According to r2SCAN+rVV10, a surface O atom (bonded to 2 Ti, and to Si of the adsorbate; 0.2 Å above the adsorbate-free surface's top heavy atom) beside reacted SiHCl3 (split into Cl2HSi (on O and Ti) and Cl (on Ti)) on bare anatase TiO2(101) (coverage 0.86 per nm²) (remark: other products may be lower) has a shortest bond length O-Ti of 2.04 Å, a longest bond length O-Ti of 2.17 Å and a bond length O-Si (to the adsorbate) of 1.61 Å. At the r2SCAN+rVV10 level, a surface O atom (bonded to 3 Ti; accepting an H bond from N; 0.1 Å below the adsorbate-free surface's top heavy atom) beside reacted HfCp(NMe2)3 (turned into C11H24HfN3 (with H from the slab, with no bond to the surface)) on TiN(111), with a full layer of O in the places of the next N, and H on one O in three (coverage 0.62 per nm²) (remark: an idealized termination; other products may be lower) shows a shortest bond length O-Ti of 1.98 Å, a longest bond length O-Ti of 2.00 Å and a hydrogen-bond length from H to its acceptor (accepted from N) of 2.16 Å.